{"compound": "niobium pentoxide (Nb2O5)", "space_group": "#59", "method": "DFT-r2SCAN", "remark": "doubtful: two programs disagree under PBEsol", "⟨dNN⟩ [Å]": 1.855}
{"compound": "Sc3Co6ZnIn2", "space_group": "#12", "method": "DFT (LDA)", "near-Fermi-level density of states (DOS, window half-width ≈ 0.4 eV) [states/eV per atom]": 0.839}
{"compound": "Ba2InO3F", "space_group": "#129", "method": "DFT-HSE06", "calculated smallest valence-to-conduction band gap at the same k-point [eV]": 4.440}
{"compound": "RbCl2F", "space_group": "#123", "method": "DFT-PBEsol", "remark": "without LO-TO splitting", "highest optical phonon frequency at Γ [cm^-1]": 441}
{"compound": "Cs2AsF5", "space_group": "#107", "method": "SCAN+rVV10", "electron effective mass [m0]": 1.56}
{"compound": "GaAl5N6", "space_group": "#157", "method": "PET-OMAD-S+D3(BJ) (machine-learned potential)", "volume per atom [Å^3/atom]": 10.4}
{"compound": "ZnSc4P4S", "space_group": "R3m", "method": "DFT-PBEsol", "elastic stiffness coefficient c13 [GPa]": 56.67, "elastic stiffness coefficient c33 [GPa]": 104.8, "elastic stiffness coefficient c44 [GPa]": 1.54, "Hill-averaged Poisson ratio": 0.454}
{"compound": "NaGaVO4", "space_group": "#82", "method": "DFT-r2SCAN", "volume per atom [Å^3/atom]": 15.0}
{"compound": "K2HgSiSe4", "space_group": "#121", "method": "r2SCAN+SOC", "volume per atom [Å^3/atom]": 27.6}
{"compound": "K2GaAlO4", "space_group": "#10", "method": "MACE-MPA-0 (machine-learned potential)", "B0 [GPa]": 112}
{"compound": "VPt2Se4Te2", "space_group": "C2/m", "method": "DFT-HSE06", "remark": "doubtful: it includes the strain energy of another functional's geometry", "ΔEf [eV atom⁻¹]": -0.55}
{"compound": "BeCd3Te4", "space_group": "#215", "method": "DFT-PBEsol", "Γ-point frequency of the computational cell's topmost phonon branch [cm^-1]": 403.1}